Within r²SCAN + one-dimensional multiphonon theory with HSE06 coupling, the point defect C_O in alpha-Al2O3 (M_tot = 1 μ_B at q = +3, M_tot = 0 μ_B at q = +2) (remark: it has rearranged away from the named sites; the repulsion is overstated; such values missed their lab check badly, and real capture can be far faster) is found to have a direct multiphonon capture cross-section at 300 K (hole capture at charge +2) of 3.9e-21 cm².

Al on C's site in 4H-SiC (P63mc) (on the hexagonal site of C, net spin 1 μB at charge 0 and 0 μB at charge -1, in a metastable form at charge -1) was studied in DD-r²SCAN + one-dimensional multiphonon theory with HSE06 coupling (remark: the same atoms are lower as another defect; from an extrapolated curve; other routes probably dominate; such values missed their lab check badly, and real capture can be far faster), where its direct multiphonon capture cross-section at 300 K (hole capture at charge -1) equals 3.6e-23 cm².